Simulation summary

formula; space group; system; theory; remark; relative defect energy ΔE at a hexagonal (h) site 0.9 Å from the fault mid-plane towards the anion-polar face [eV]; segregation energy in a cubic-stacked layer 1.6 Å from the fault centre towards the cation face [eV]; E_site (cubic stacking, 3.5 Å from the fault midplane toward the anion face) [eV]; segregation energy in a cubic-stacked layer 4.1 Å from the fault centre towards the cation face [eV]; site energy at 14.2 Å from the fault center toward the cation face (hexagonal stacking) [eV]
hexagonal SiC; P6_3mc; one N atom in place of Si at a (4,4) stacking fault (quadruple Shockley type) on the (0001) plane, 4H polytype, Zhdanov numbers counted towards the Si face, charge +1, relative to its cubic site in the bulk on the polar fault's lower-energy side; r2SCAN (VASP); "not checked against measurements; uncertain by about 0.01 eV from the potential step across the fault"; 0.179; 0.107; 0.122; 0.176; 0.315